Crystal, System, Functional, Remark, Stable charge state throughout the Si band gap [e]
regular near-interface Si–Si bond in SiO₂/Si(001) model 3, "1.6 Å into Si from interface 1, site bonded to 1 O and 3 Si", TASK, one site in one model; shallow levels aren't counted, 0.00
Si dangling bond (backed by two N and one O) with added Cl near the interface of Si4O5N2 on Si(001), 1.9 Å from interface 1 on the amorphous Si₄O₅N₂ side, r2SCAN meta-GGA, one site in one model; shallow levels aren't counted; a lower structure may be missing, 0.00